Rh2Zn11 (I-43m) / r2SCAN meta-GGA / real part of the dielectric function at 633 nm: 0.76 / imaginary part of the dielectric constant at a wavelength of 633 nm: 28
Ce3N2Te2 (C2/m, no. 12) / r2SCAN meta-GGA / electric field gradient (EFG) Vzz at nitrogen nuclei: -0.76 ×10²¹ V/m² / asymmetry parameter η of the N EFG tensor: 0.24 / modulus of the nitrogen nuclear quadrupole coupling e²Qq/h: 0.377 MHz / highest nuclear quadrupole resonance frequency of nitrogen: 0.305 MHz / electric field gradient (EFG) Vzz at tellurium nuclei: 4.81 ×10²¹ V/m² / asymmetry parameter η of the Te EFG tensor: 0.25
Na5EuNbP4 (sodium europium niobium phosphide) (Cc, no. 9) / r2SCAN shifted to the HSE06 gap / refractive index at 589 nm for light polarized at 18° to a: 2.67 / refractive index for 589 nm light polarised parallel to the b-axis: 2.69 / n (λ = 589 nm, E at 17° to c): 3.00
InGeF3 (P21/m, no. 11) / r2SCAN+rVV10 / n(Ge 4p) per atom summed over filled states: 1.1 / centroid of the occupied Ge 4p PDOS (E_VBM = 0): -3.89 eV / n(F 2p) per atom summed over filled states: 5.6 / centroid of the occupied F 2p PDOS (E_VBM = 0): -4.79 eV
SrAlB3O7 (Cmme, no. 67) / r2SCAN meta-GGA / C11: 359 GPa / C12: 119 GPa / C13: 77.8 GPa / C22: 465 GPa / C23: 87.6 GPa / C33: 402 GPa
K2NaScBr6 (P21/c) / HSE06 hybrid DFT / calculated energy band gap: 4.8 eV
intermetallic FeNi (P63/mmc, no. 194) / r2SCAN meta-GGA / partial DOS of Fe 3d states at EF per eV and Fe atom: 0.85 / partial DOS of Ni 3d states at EF per eV and Ni atom: 0.74
SrRhAs (I41md) / r2SCAN meta-GGA / worst-axis resistivity scaling figure of merit ρ0 × λ: 38.3 ×10⁻¹⁶ Ω m²
intermetallic V15Au (Pmmm, no. 47) / r2SCAN meta-GGA / partial DOS of V 3d states at EF per eV and V atom: 1.02 / partial DOS of Au 5d states at EF per eV and Au atom: 0.15
ScPd2Sb (scandium palladium antimonide) (I4/mmm, no. 139) / r2SCAN meta-GGA / enthalpy of formation: -0.9 eV per atom
K2Ir3O9 (I23) / HSE06 hybrid DFT / calculated energy band gap: 0.0 eV
BaSrAuZn (F-43m) / r2SCAN meta-GGA / absorption cross section per particle volume (C_abs/V) for a small sphere immersed in water, 400 to 700 nm: 44 μm²/μm³ / absorption cross section per particle volume (C_abs/V) for a small sphere immersed in water, 700 to 1350 nm: 8.5 μm²/μm³